| Formula | Symmetry | Case | Theory | Remark | Result |
|---|---|---|---|---|---|
| B20 iron monosilicide | - | Cd(Fe) center, 1 in every 32 substituted | r2SCAN meta-GGA | - | ΔE_sub 3.59 eV |
| (100) CaCo2Si2 surface | #139 | slab thickness = 9.6 Å | HSEsol | - | theoretical E_gap 0.00 eV |
| wolframite-type ferric vanadate | #13 | - | DFT (PBEsol) | not the ground state | net spin moment 0.82 μB per atom |
| Sc7Te | #63 | - | HISS | - | mean density of states in a window of roughly ±0.4 eV centred on EF 0.799 states/eV per atom |
| (110) NbMo3 surface | #225 | slab thickness = 11.2 Å | HSE12s | - | theoretical E_gap 0.00 eV |
| (110) δ-lithium aluminum oxide surface | - | slab thickness = 9.6 Å | GW (G0W0@r2SCAN) | doubtful | theoretical E_gap 6.61 eV |
| UNi4Zn | #216 | Cu(Zn) center, 1 in every 4 substituted | r2SCAN meta-GGA | - | mean density of states in a window of roughly ±0.4 eV centred on EF 1.165 states/eV per atom |
| (001) Mg4YAg surface | #51 | slab thickness = 15.3 Å | DFT (PBEsol) | - | mean density of states in a window of roughly ±0.2 eV centred on EF 0.638 states/eV per atom |